a-InGaZnO (In:Ga:Zn = 5:1:3), Zn atom (bonded to 5 O; 3.30 Å from the defect) at interstitial H (charge +1; as a hydroxyl; nearest metals Zn at 2.3 Å, In at 2.6 Å, In at 2.7 Å, In at 2.7 Å and Zn at 3.0 Å) / r2SCAN (remark: such values missed their lab check; a learned potential made the glass) / quadrupole coupling C_Q of ⁶⁷Zn 16.7 MHz / field-gradient asymmetry η 0.66
ruthenium in place of an nickel atom in amorphous Ni<sub>55</sub>W<sub>45</sub>, mean over sites / PBEsol on r2SCAN geometries (remark: not checked against measurements; a learned potential made the glass; sites were chosen for an easy hop of the host's atom) / binding energy to a neighbouring Ni vacancy (positive if they attract) -0.03 eV